With rev-vdW-DF2, we obtain for Rh(acac)3 adsorbed on Rh(211) precovered with 1.1 acac per nm² (1.78 nm² cell, acac: acetylacetonate) a net adsorbate charge (Bader partitioning of the electron density) of -0.25 e, a Δφ on adsorption of -1.07 eV and a highest unscaled harmonic adsorbate frequency ω_max of 3110 cm^-1.
With rev-vdW-DF2, we obtain for H2O adsorbed on Mo(321) precovered with 1.2 PhEt per nm² (1.67 nm² cell, PhEt: ethylbenzene) a net adsorbate charge (Bader partitioning of the electron density) of -0.08 e, a Δφ on adsorption of 0.01 eV and a highest unscaled harmonic adsorbate frequency ω_max of 3477 cm^-1.
With rev-vdW-DF2, we obtain for SiCl4 adsorbed on Si-terminated TaSi2(10-12) precovered with 6.5 CH3O per nm² (1.53 nm² cell) a net adsorbate charge (Bader partitioning of the electron density) of 0.00 e, a Δφ on adsorption of 0.06 eV and a highest unscaled harmonic adsorbate frequency ω_max of 594 cm^-1.
Calculations on CH3OH on CH2CHCH2-precovered Ru(0001) (2.9 CH2CHCH2/nm²) (1.02 nm² cell) with rev-vdW-DF2 yield a net adsorbate charge (Bader partitioning of the electron density) of -0.10 e, a Δφ on adsorption of 0.23 eV and a highest unscaled harmonic adsorbate frequency ω_max of 3226 cm^-1.